Calculated properties

LiBeAs (space group P63/mmc) by PET-OMat-S (machine-learned potential) (remark: without LO-TO splitting) → highest optical phonon frequency at Γ 604 cm⁻¹
ordered In0.2Ga0.8P (space group #160) by DFT-HSE06 (remark: without LO-TO splitting) → highest optical phonon frequency at Γ 393 cm⁻¹